DFT results

HSE gives H at an interstitial site complexed with a Ca-for-La substitution in rhombohedral perovskite lanthanum aluminium oxide (most favourable atomic arrangement for each defect charge) (remark: rough, as the host's stress is far from linear; it may have changed its form; not checked against measurements) a ΔE_form (-1% strain, uniaxial stress ∥ [100], q = 0, most stable orientation) of -20 meV.